{"formula": "Sr4AsBr5", "sg": "No. 12", "xc": "r2SCAN", "formation energy [eV/atom]": -2.29}
{"formula": "Y3Rh2ZnIn3", "sg": "P-62m", "xc": "PET-OMAD-S (machine-learned potential)", "formation energy [eV/atom]": -0.69}
{"formula": "LaAlPAs", "sg": "No. 8", "xc": "MS2", "remark": "doubtful: it includes the strain energy of another functional's geometry", "formation energy [eV/atom]": -0.88}
{"formula": "sodium tin molybdenum nitride Na2SnMoN4", "sg": "No. 82", "xc": "HSE06", "formation energy [eV/atom]": -0.19}